Calculated properties

DFT (r2SCAN) run on hexagonal SiC in P6₃mc, (0001) SF with the Zhdanov sequence (4,3), 6H stacking, Zhdanov indices ordered towards the Si face, with a fault periodicity of 48 Å (remark: not checked against measurements) finished: calculated narrowing of the energy gap Eg = 0.174 eV, valence-band offset relative to the perfect crystal (positive when the edge is higher) = 0.001 eV, conduction band minimum relative to that of the pristine bulk = -0.173 eV
DFT (r2SCAN) run on cubic InAs in F4̄3m, intrinsic stacking fault (ISF) on (111), 2% biaxial compressive strain in the plane, periodic repeat of 50 Å (remark: not checked against measurements; a shift away from the gap comes only from the repetition) finished: calculated narrowing of the energy gap Eg = -0.003 eV, valence-band offset relative to the perfect crystal (positive when the edge is higher) = 0.008 eV, conduction band minimum relative to that of the pristine bulk = 0.011 eV
HSE06 on r2SCAN geometries run on cubic GaP in F4̄3m, antiphase domain boundary on (110), with in-plane displacement from the ideal configuration, normal strain ε⊥ = +3%, including work against constant σ⊥, fault repeat distance 30 Å (remark: not checked against measurements) finished: calculated narrowing of the energy gap Eg = 0.428 eV, valence-band offset relative to the perfect crystal (positive when the edge is higher) = 0.314 eV, conduction band minimum relative to that of the pristine bulk = -0.115 eV, calculated band gap of the unfaulted crystal = 2.059 eV